Computed values

Si(100) slab with HCl uptake of 0.8 molecules per square nanometre, built from the bare p(2×2) surface with buckled dimers, removal of one surface atom as SiCl(g), A = 1.18 nm² per surface cell / rev-vdW-DF2//r2SCAN+rVV10 (remark: not checked against measurements; an upper bound) / lowest removal energy found among the sites, with any ligands supplied by the surface 6.08 eV